First-principles data

formula  space group  case  method  remark  surface energy γ [J m-2]
Ga2Al3AsSb4  R3m  (11-20) surface, 6.4 Å film  PBEsol+D3  doubtful: it includes the strain energy of another functional's geometry  0.80
L12 Fe3Pt  -  (111)-oriented surface, 6.4 Å thick film  r²SCAN  doubtful: it includes the strain energy of another functional's geometry  1.99